Computed values

r2SCAN with HSE06 band edges predicts that the O vacancy in LiNbO2 [R3m] (site 3a at 0 0 0.59, in the growth that favours it most) has a formation energy with the Fermi level at midgap of 1.07 eV.

r2SCAN with HSE06 band edges predicts that a substitutional N impurity at the O site in CaZr2TeO8 [Cmmm] (site 4j at 0 0.28 0.5, in the growth that favours it most) has a formation energy with the Fermi level at midgap of 4.33 eV.

r2SCAN with HSE06 band edges gives the Ir vacancy in CaIr2P2 [P3_221] (site 3b at 0.49 0 1/6, in the growth that favours it most) a formation energy with the Fermi level at midgap of 1.48 eV.

r2SCAN+rVV10 with HSE06 band edges predicts that a substitutional N impurity at the S site in K2ThSeS2 [C2/m] (in the growth that favours it most) (remark: further charges may be stable) has a formation energy with the Fermi level at midgap of 1.49 eV.

r2SCAN+rVV10 with HSE06 band edges predicts that a substitutional Mg impurity at the In site in AgIn3P2Te2 [P-4m2] (site 1d at 0 0 0.5, in the growth that favours it most) has a formation energy with the Fermi level at midgap of 0.51 eV.

r2SCAN with HSE06 band edges gives La on Sr's site in SrHfSi3O9 [P-6c2] (in the growth that favours it most) a formation energy with the Fermi level at midgap of -0.33 eV.

r2SCAN+rVV10 with HSE06 band edges gives Li in an interstitial position in 1T-HfS2 [P-3m1] (in the growth that favours it most) a formation energy with the Fermi level at midgap of -0.74 eV.

r2SCAN+rVV10 with HSE06 band edges gives H in an interstitial position in Cs2Ni3S4 [P6_3/mmc] (in the growth that favours it most) a formation energy with the Fermi level at midgap of 1.59 eV.